Calculations on the ErGa(100) surface (space group #63) (thickness t = 4.3 Å) with DFT (PBEsol) yield a total magnetic moment per atom of 1.18 μB per atom.
Calculations on the (110) surface of TaMn4Al3 (space group P4/mmm) (10.6 Å film) with r2SCAN meta-GGA yield a total magnetic moment per atom of 1.44 μB per atom.
With HSE06 hybrid DFT, we obtain for a slab model of the (001) surface of HfVO4 (film thickness ca. 10 Å, Miller indices {110} in the underlying tetragonal lattice, S substitution at the outermost O positions) (remark: doubtful: the k-mesh, or the interpolation on it, may be too coarse) a total magnetic moment per atom of 0.23 μB per atom.
With DFT-LDA, we obtain for a slab model of the (100) surface of YMnPdSi2 (roughly 8 Å in thickness, outermost Mn sites occupied by Re) a total magnetic moment per atom of 0.06 μB per atom.
Calculations on NiTa2O6 (space group P42/mnm) with HSE06 hybrid DFT yield a total magnetic moment per atom of 0.22 μB per atom.
Calculations on a slab model of the (110) surface of Co2Pt (slab thickness ca. 7 Å, Miller indices {100} in the underlying cubic lattice, Rh substitution at the outermost Co positions) with LDA (VWN) yield a total magnetic moment per atom of 0.77 μB per atom.
With HSE06 hybrid DFT, we obtain for the (101) surface of Fe5Co3Pd2 (space group P4/mmm) (5.4 Å film) a total magnetic moment per atom of 2.23 μB per atom.
With BEEF-vdW, we obtain for a slab model of the (010) surface of Ir2MnTe6 (~8 Å thick, indexed on the ordered crystal's axes) a total magnetic moment per atom of 0.28 μB per atom.
Calculations on the K2IrCl2Br4(110) surface (space group #12) (thickness t = 11.5 Å) with HSE06 hybrid DFT yield a total magnetic moment per atom of 0.11 μB per atom.
With r2SCAN meta-GGA, we obtain for the MoMn2Ga(110) surface (space group #123) (thickness t = 6.3 Å) (remark: doubtful) a total magnetic moment per atom of 1.53 μB per atom.
Calculations on Fe3Pt5Ni2 (space group #10) with r2SCAN meta-GGA yield a total magnetic moment per atom of 1.34 μB per atom.
With DFT-LDA, we obtain for the MnCoNi2(100) surface (space group #139) (thickness t = 5.2 Å) a total magnetic moment per atom of 1.46 μB per atom.
With HSE06 hybrid DFT, we obtain for the FePt2Au(11-20) surface (space group #166) (thickness t = 5.5 Å) a total magnetic moment per atom of 1.00 μB per atom.
With r2SCAN meta-GGA, we obtain for Np4S3O (space group #221) a total magnetic moment per atom of 2.16 μB per atom.
Calculations on a (110) film of GdPdBi (about 12 Å thick, with La for the outermost Gd) with r2SCAN meta-GGA yield a total magnetic moment per atom of 1.41 μB per atom.
With HSE06 hybrid DFT, we obtain for the SrCo2PAs(100) surface (space group #107) (thickness t = 5.7 Å) a total magnetic moment per atom of 0.41 μB per atom.
With HSE03, we obtain for the NiGeO3(11-20) surface (space group #148) (thickness t = 9.9 Å) a total magnetic moment per atom of 0.40 μB per atom.
With DFT-LDA, we obtain for FeNiCu2 (space group P4mm) a total magnetic moment per atom of 0.71 μB per atom.
Calculations on the Ti4Fe5Ga(101) surface (space group #123) (thickness t = 5.7 Å) with r2SCAN+rVV10 (remark: doubtful) yield a total magnetic moment per atom of 0.65 μB per atom.
Calculations on the fluorite neptunium dioxide(110) surface (thickness t = 5.6 Å) with HISS yield a total magnetic moment per atom of 1.00 μB per atom.
With DFT-LDA, we obtain for the (010) surface of Cs4RuO4 (space group C2/m) (9.9 Å film) a total magnetic moment per atom of 0.22 μB per atom.
Calculations on the (110) surface of Cs2OsCl6 (space group Fm-3m) (10.8 Å film) with TASK yield a total magnetic moment per atom of 0.22 μB per atom.
With HISS, we obtain for the Gd3CuO6(110) surface (space group #2) (thickness t = 8.8 Å) a total magnetic moment per atom of 2.10 μB per atom.
With r2SCAN meta-GGA, we obtain for a slab model of the (100) surface of Rh2InSn (slab thickness ca. 9 Å, Miller indices {110} in the underlying cubic lattice, Fe substitution at the outermost In positions) a total magnetic moment per atom of 0.52 μB per atom.
Calculations on the FeCo6Ga3(010) surface (space group #11) (thickness t = 6.0 Å) with r2SCAN meta-GGA yield a total magnetic moment per atom of 1.22 μB per atom.
Calculations on the Rb2NiCl5(100) surface (space group #107) (thickness t = 10.5 Å) with DFT-LDA yield a total magnetic moment per atom of 0.12 μB per atom.
Calculations on Mn2Al3Ga3 (space group #21) with HSE06 hybrid DFT yield a total magnetic moment per atom of 0.91 μB per atom.
Calculations on ErCo2Si2 (space group #139) with HSE06 hybrid DFT yield a total magnetic moment per atom of 0.60 μB per atom.
With DFT (PBEsol), we obtain for MnCo2Sn3 (space group #65) a total magnetic moment per atom of 0.52 μB per atom.
Calculations on the Rb2LiCrBr6(10-10) surface (space group #164) (thickness t = 12.6 Å) with HISS yield a total magnetic moment per atom of 0.30 μB per atom.
With HSE06 hybrid DFT, we obtain for RbMnBr3 (space group P63/mmc) (remark: not the ground state) a total magnetic moment per atom of 1.00 μB per atom.
With r2SCAN meta-GGA, we obtain for HfScMn4Al8 (space group P4/mmm) a total magnetic moment per atom of 0.67 μB per atom.